Crystal & Symmetry & System & Functional & Remark & Result \\
\hline
Y3ZnGa2 & P4/mmm & (110) surface, 7.4 Å film & r2SCAN & doubtful: the cell's symmetry or starting geometry may have kept it from a lower structure & workfunction 3.65 eV \\
InGa$_6$P$_5$As$_2$ & R3m, No. 160 & neutral P vacancy defect (site 5 of 5), cell size N$_{atoms}$ = 42 & r2SCAN & - & calculated gap between the highest occupied and lowest unoccupied levels 0.000 eV \\
Nb$_5$Te$_4$ & I4/m, No. 87 & - & HSE06 & - & calculated energy band gap 0.00 eV \\
Hf$_3$Cu$_2$Al$_7$ & R$\bar{3}$m, No. 166 & - & MACE-MPA-0 (machine-learned potential) & without LO-TO splitting & highest Γ-point phonon frequency 459 cm⁻¹ \\
Ru$_3$PtAl$_4$ & R$\bar{3}$m, No. 166 & neutral Ru-on-Al antisite defect (8-fold site), relative to the pure elements, supercell of 32 atoms & HSE06 & doubtful: it includes the strain energy of another functional's geometry & energy of formation 3.76 eV \\
FrNaLiP & Pmn2$_1$, No. 31 & - & HSE06 & - & calculated energy band gap 0.94 eV \\
ordered InAs$_{0.875}$Sb$_{0.125}$ & I$\bar{4}$2m, No. 121 & neutral Sb-on-As antisite defect (site 2 of 3), relative to the pure elements, supercell of 32 atoms & r2SCAN+D3(BJ) & - & energy of formation 0.47 eV \\
LaPbO$_2$Cl & P2$_1$/m, No. 11 & Ba replacing La, substituted fraction x = 1/6 & r2SCAN+rVV10 & doubtful: it includes the strain energy of another functional's geometry & energy of substitution 3.57 eV \\
SrPtAl$_2$Si & I4mm, No. 107 & - & HSE06 & - & N(E) within ~0.4 eV of E$_F$ 0.275 states/eV per atom \\
La$_2$Ni$_2$Sn & P4/mbm, No. 127 & - & HSE06 & doubtful: it includes the strain energy of another functional's geometry & formation energy per atom -0.57 eV atom⁻¹ \\
CsTeSe$_3$ & P2$_1$/c, No. 14 & (001) surface, film thickness 19.6 Å & HSE06 & - & calculated energy band gap 1.36 eV \\
BaAgCuSb2 & P4/nmm & neutral Sb vacancy (5-fold site), 30-atom cell, from the pure elements & PBEsol & - & energy of formation 2.33 eV \\
CsRbHgF6 & P3m1 & neutral Li interstitial, 27-atom cell & HSE06 & - & N(E) within ~0.4 eV of E$_F$ 0.560 states/eV per atom \\
Ga2BP3 & Cm & - & HISS & - & calculated energy band gap 1.85 eV \\
Pb6SSeTe4 & P1 & Al substituting for Pb (next to 2 S and 4 Te), 1 in 18 & LDA & doubtful: it includes the strain energy of another functional's geometry & energy of substitution -0.03 eV \\
TiNb$_2$Ru$_6$Al$_3$ & I4/mmm, No. 139 & neutral Ru-on-Nb antisite defect, relative to the pure elements, supercell of 24 atoms & GAM & doubtful: it includes the strain energy of another functional's geometry & energy of formation 1.92 eV \\